| compound | symmetry | theory | result |
|---|---|---|---|
| CoW(PO4)2 | P2_1/m | HSE06 | theoretical smallest direct gap 1.84 eV |
| CaMg2Au | Cmcm | r2SCAN | occupation n_5d per Au atom 9.8; centroid of the occupied Au 5d PDOS (E_F = 0) -5.08 eV |
| Ta3VRu | C2/m | r2SCAN | G 85.3 GPa; Young's modulus E 227 GPa; Poisson ratio 0.33; calculated density 14.3 g/cm^3; bulk modulus (K) 223 GPa; elastic anisotropy (universal index) 0.05 |
| NiPtAl | I4mm | r2SCAN | interband contribution to ε_2 at 3 eV 9.8; interband contribution to ε_2 at 5 eV 6.6 |
| Sc6GaSb2 | P-62m | r2SCAN | theoretical bandgap 0.00 eV |
| Na2Au2SeS | Amm2 | r2SCAN | DOS effective mass m_d* of the conduction band 1.3 m₀; effective density of states for electrons at room temperature 3.6e+19 cm⁻³; energy separation to the next conduction band 0.04 eV; effective mass of holes 0.82 m₀; density of states effective mass of holes 1.6 m₀; VB effective density of states at room temperature 4.9e+19 cm⁻³ |
| BaAgSeBr | R-3m | r²SCAN+rVV10 | shortest Ag–Se distance 2.73 Å; shortest Ba–Br distance 3.16 Å |
| Li3Ce3MnSe8 | R-3m | r2SCAN | occupation n_5d per Ce atom 1.9; occupation n_4f per Ce atom 1.1; centroid of the occupied Ce 4f PDOS (E_F = 0) -0.54 eV; occupation n_3d per Mn atom 5.3; centroid of the occupied Mn 3d PDOS (E_F = 0) -3.34 eV; occupation n_4p per Se atom 4.7 |
| La12SnGe5 | Immm | r2SCAN | occupation n_5d per La atom 2.1; centroid of the occupied La 5d PDOS (E_F = 0) -1.41 eV; occupation n_4f per La atom 0.1; centroid of the occupied La 4f PDOS (E_F = 0) -1.19 eV; occupation n_5s per Sn atom 1.4; centroid of the occupied Sn 5s PDOS (E_F = 0) -6.95 eV |
| TiV2Fe3 | P4/mmm | r2SCAN | occupation n_3d per Ti atom 2.9; centroid of the occupied Ti 3d PDOS (E_F = 0) -2.10 eV; occupation n_3d per V atom 3.9; centroid of the occupied V 3d PDOS (E_F = 0) -2.41 eV; occupation n_3d per Fe atom 6.8; centroid of the occupied Fe 3d PDOS (E_F = 0) -2.78 eV |
| NaNS2O4F2 | P2_1/c | r2SCAN | occupation n_2p per F atom 5.4; F 2p-band center vs. VBM (occupied states) -4.79 eV |
| Li4NiWO6 | C2 | r²SCAN+U | mean Ni spin magnetic moment including the spin polarization it induces 2 μB |
| Y6As2P3Te | C2/m | r2SCAN | real part of the dielectric function at 633 nm 10; imaginary part of the dielectric constant at a wavelength of 633 nm 7.7 |
| Pt7Ga3 | C2/m | r2SCAN | reflectivity at 450 nm 55 %; reflectivity at 550 nm 58 %; reflectivity at 633 nm 57 %; reflectivity at 650 nm 57 % |
| Pd8AsP2 | Cm | r2SCAN | average Bader volume of Pd 15.6 Å3; average Bader volume of As 16.1 Å3; average Bader volume of P 12.1 Å3 |
| CsPbCrCl6 | P312 | r²SCAN+U+rVV10 | volume 33.9 Å3/atom |